First-principles data

crystal  symmetry  system  functional  remark  result
hexagonal lanthanum chloride  -  neutral interstitial O atom (O_i), 24-site supercell, μ_La at the La-rich limit  DFT (PBE)  doubtful: it includes the strain energy of another functional's geometry  defect formation energy 0.9 eV
NaLaOSe  R3m  (11-20) surface, 6.0 Å film  DFT (PBE)  -  electron affinity 2.5 eV
Si4Ge3Sn  P3m1  neutral Si vacancy (site 4 of 4), 32-atom cell  DFT (PBEsol)  -  density of states within about 0.4 eV of the Fermi level 0.184 states/eV per atom
PbSnSTe  #160  Cl replacing Te (ClTe), Cl doping level: 25%  WC  -  calculated gap between filled and empty levels 0.000 eV
Bi2Mg2Ca  #164  (11-20) surface, film thickness 9.5 Å  DFT (r2SCAN)  doubtful: it includes the strain energy of another functional's geometry  surface energy 0.6 J/m²
MoSeTe  Pm  -  PBE+D3(BJ)  -  mean spacing of the layers 6.563 Å
MgCrO4 (magnesium chromate)  #141  (110) surface, film thickness 4.7 Å  DFT (PBEsol)  doubtful  calculated smallest direct gap 2.058 eV
In3Al2P2As3  R3m  -  SevenNet-l3i5+D3(BJ) (machine-learned potential)  -  shear modulus (Hill average) 29.80 GPa; Young's modulus (Hill average) 77.27 GPa; elastic constant C11 108.0 GPa; elastic constant C12 42.10 GPa; elastic constant C13 39.01 GPa; elastic constant C33 113.6 GPa